First-principles data

crystal; case; theory; remark; energy of the +3/+1 transition level relative to the valence-band edge of InP [eV]; trap level (+3/+1) below EC of InP [eV]; ε(+3/+1) − E_VBM, a-HfO₂ [eV]; E_CBM(a-HfO₂) − ε(+3/+1) [eV]
P-site vacancy close to the HfO₂/InP(001) interface (In-terminated substrate); 2.0 Å into the InP from interface 2, the lower cation-terminated (001) face of InP against HfO2, at a site bonded to 4 In; HSE06; "one site in one model; this method missed its lab check"; 0.44; 0.88; 1.98; 3.58